Calculated properties

orthorhombic Eu2 La1 Pb3 Pt3 (Amm2) / r²SCAN / plasma frequency: 2.15 eV / rms Fermi velocity: 2.08 ×10⁵ m/s / resistivity times mean free path: 25.4 ×10⁻¹⁶ Ω m² / lowest plasma frequency: 1.62 eV / highest plasma frequency: 2.92 eV / resistivity times mean free path along best axis: 14.6 ×10⁻¹⁶ Ω m²